Computed values

* the gas-phase ion-pair formation e⁻ + GeH2I2 → GeH2I⁺ + I⁻ + e⁻: ωB97M-V//ωB97X-D3(BJ) (remark: not checked against measurements) thermochemical threshold energy at 0 K 7.37 eV
* the gas-phase dissociative ionization e⁻ + As(NMe2) → As⁺ + NMe2 + 2 e⁻: B2GP-PLYP-D3(BJ)//ωB97X-D3(BJ) (remark: not checked against measurements; a ground state's spin is unsure; an atom's spin-orbit lowering may be too small) thermochemical threshold energy at 0 K 11.90 eV
* formation of the PF3⁺ fragment ion via e⁻ + Ir(PF3) → Ir + PF3⁺ + 2e⁻ in the gas phase: CCSD(T)//ωB97X-D3(BJ) (remark: not checked against measurements; includes a large, rough spin-orbit shift) thermochemical threshold energy at 0 K 14.00 eV
* gas-phase dissociative electron attachment e⁻ + HfCl2(NMe2) → HfCl2⁻ + NMe2: ωB97M-V//ωB97X-D3(BJ) (remark: not checked against measurements) thermochemical threshold energy at 0 K 2.68 eV
* gas-phase dissociative electron attachment e⁻ + RuMeCl2 → RuCl2 + CH3⁻: ωB97M-V//ωB97X-D3(BJ) (remark: not checked against measurements) thermochemical threshold energy at 0 K 1.79 eV
* electron-induced dipolar dissociation of gaseous TeH(SiH3) into H⁻ and Te(SiH3)⁺: PBE0-D3(BJ)//ωB97X-D3(BJ) (remark: not checked against measurements) thermochemical threshold energy at 0 K 10.59 eV
* gas-phase dissociative ionization e⁻ + GeMe2Et → GeMeEt + CH3⁺ + 2 e⁻: ωB97M-V//ωB97X-D3(BJ) (remark: not checked against measurements) thermochemical threshold energy at 0 K 11.75 eV
* MoBr3 + O⁻ channel of DEA to gaseous MoOBr3: r2SCAN-D4//ωB97X-D3(BJ) (remark: not checked against measurements) thermochemical threshold energy at 0 K 4.85 eV
* gas-phase negative ion formation via e⁻ + PdOCl → PdO⁻ + Cl: ωB97M-V//ωB97X-D3(BJ) (remark: not checked against measurements) thermochemical threshold energy at 0 K 1.45 eV
* RuH(PF3)2 + H⁻ channel of DEA to gaseous RuH2(PF3)2: ωB97M-V//ωB97X-D3(BJ) (remark: not checked against measurements) thermochemical threshold energy at 0 K 2.24 eV
* POF + O⁻ channel of DEA to gaseous PO2F: r2SCAN-D4//ωB97X-D3(BJ) (remark: not checked against measurements) thermochemical threshold energy at 0 K 3.40 eV
* gas-phase dissociative electron attachment e⁻ + ScCl2(NEtMe) → ScCl(NEtMe) + Cl⁻: r2SCAN-D4//ωB97X-D3(BJ) (remark: not checked against measurements) thermochemical threshold energy at 0 K 1.75 eV
* the gas-phase dissociative ionization e⁻ + GaHBr → GaBr⁺ + H + 2 e⁻: r2SCAN-D4//ωB97X-D3(BJ) (remark: not checked against measurements) thermochemical threshold energy at 0 K 10.69 eV
* gas-phase dissociative electron attachment e⁻ + SbMe2(SMe) → SbMe(SMe) + CH3⁻: PBE0-D3(BJ)//ωB97X-D3(BJ) (remark: not checked against measurements) thermochemical threshold energy at 0 K 2.42 eV
* the gas-phase dissociative ionization e⁻ + NbF3 → NbF2 + F⁺ + 2 e⁻: PBE0-D3(BJ)//ωB97X-D3(BJ) (remark: not checked against measurements; a ground state's spin is unsure) thermochemical threshold energy at 0 K 23.01 eV
* gas-phase dissociative ionization e⁻ + GaCl2(OSiMe3) → GaCl(OSiMe3) + Cl⁺ + 2 e⁻: ωB97M-V//ωB97X-D3(BJ) (remark: not checked against measurements) thermochemical threshold energy at 0 K 17.21 eV
* the gas-phase dissociative electron attachment e⁻ + Si3H8 → SiH(SiH3)2⁻ + H: r2SCAN-D4//ωB97X-D3(BJ) (remark: not checked against measurements) thermochemical threshold energy at 0 K 1.41 eV
* BCl2⁺ + Cl + 2e⁻ channel in electron ionization of gaseous BCl3: B2GP-PLYP-D3(BJ)//ωB97X-D3(BJ) (remark: not checked against measurements) thermochemical threshold energy at 0 K 12.31 eV
* electron-attachment-induced CO loss from gas-phase ZrCl4(CO) giving ZrCl4⁻: PBE0-D3(BJ)//ωB97X-D3(BJ) (remark: not checked against measurements) thermochemical threshold energy at 0 K -1.31 eV
* electron-attachment-induced NCO loss from gas-phase In(NCO)2 giving In(NCO)⁻: ωB97M-V//ωB97X-D3(BJ) (remark: not checked against measurements) thermochemical threshold energy at 0 K 1.08 eV
* gas-phase dissociative ionization e⁻ + TaCl5(py) → TaCl5⁺ + pyridine + 2 e⁻, py: pyridine: r2SCAN-D4//ωB97X-D3(BJ) (remark: not checked against measurements) thermochemical threshold energy at 0 K 11.31 eV
* gas-phase dissociative ionization e⁻ + GeCl3(NMe2) → GeCl2(NMe2)⁺ + Cl + 2 e⁻: ωB97M-V//ωB97X-D3(BJ) (remark: not checked against measurements) thermochemical threshold energy at 0 K 11.15 eV
* gas-phase dissociative electron attachment e⁻ + BEt2Cl → BEtCl + C2H5⁻: ωB97M-V//ωB97X-D3(BJ) (remark: not checked against measurements) thermochemical threshold energy at 0 K 4.65 eV
* the gas-phase dissociative electron attachment e⁻ + HfCl(NH2) → Hf(NH2) + Cl⁻: r2SCAN-D4//ωB97X-D3(BJ) (remark: not checked against measurements; the spin-orbit correction may lower a closed shell slightly too much) thermochemical threshold energy at 0 K 1.74 eV
* CF3CHOH⁺ + H + 2e⁻ channel in electron ionization of gaseous CF3CH2OH, parent molecule: 2,2,2-trifluoroethanol: PBE0-D3(BJ)//ωB97X-D3(BJ) thermochemical threshold energy at 0 K 12.18 eV
* gas-phase ion-pair formation e⁻ + Si(O)HMe → Si(O)H⁺ (rearranged) + CH3⁻ + e⁻: ωB97M-V//ωB97X-D3(BJ) (remark: not checked against measurements) thermochemical threshold energy at 0 K 9.58 eV
* the gas-phase ion-pair formation e⁻ + BBr3(NCMe) → BBr3⁻ + MeCN⁺ + e⁻, NCMe: acetonitrile: PBE0-D3(BJ)//ωB97X-D3(BJ) (remark: not checked against measurements) thermochemical threshold energy at 0 K 11.38 eV
* the gas-phase dissociative electron attachment e⁻ + Ga(OiPr) → Ga + OiPr⁻: ωB97M-V//ωB97X-D3(BJ) (remark: not checked against measurements) thermochemical threshold energy at 0 K 2.37 eV
* gas-phase dissociative ionization e⁻ + GeMe(SiH3) → GeMe + SiH3⁺ + 2 e⁻: ωB97M-V//ωB97X-D3(BJ) (remark: not checked against measurements) thermochemical threshold energy at 0 K 10.37 eV
* gas-phase dissociative ionization e⁻ + SiMe2I2 → SiMeI2 + CH3⁺ + 2 e⁻: CCSD(T)//ωB97X-D3(BJ) (remark: not checked against measurements) thermochemical threshold energy at 0 K 13.57 eV
* gas-phase ion-pair formation e⁻ + GeCl4(NMe3) → GeCl4⁻ + NMe3⁺ + e⁻: r2SCAN-D4//ωB97X-D3(BJ) (remark: not checked against measurements) thermochemical threshold energy at 0 K 5.63 eV
* the gas-phase dissociative electron attachment e⁻ + SbH2Br → SbH2 + Br⁻: r2SCAN-D4//ωB97X-D3(BJ) (remark: not checked against measurements) thermochemical threshold energy at 0 K -0.62 eV